DFT results

Q: What does r2SCAN+rVV10 give for a surface W atom (bonded to H and 10 W, and to C of the adsorbate; level with the adsorbate-free surface's top heavy atom; one of 3 alike) beside reacted AlEt3 (split into C2H5Al (on W) and 2 × C2H5 (on W)) on clean W(110) (areal coverage of 0.88 per square nanometer) (remark: other products may be lower)?
A: The bond length W-H is 2.05 Å, the shortest bond length W-W is 2.68 Å, the longest bond length W-W is 3.19 Å and the bond length W-C (to the adsorbate) is 2.36 Å.